Compound & Symmetry & System & Method & Average volume per atom [A^3/atom] \\
\hline
SnH$_{3}$Br & Cmc2$_{1}$ & - & PBEsol+D3(BJ) & 17.0 \\
Sc3PtMn2 & P4/mmm & - & r2SCAN & 18.7 \\
SiSeS & P4/mbm & - & HISS+SOC & 19.3 \\
Rh$_{2}$NiAl$_{4}$ intermetallic & R-3m & biaxially strained by -4.5% in the (0001) plane & HSE06 & 13.4 \\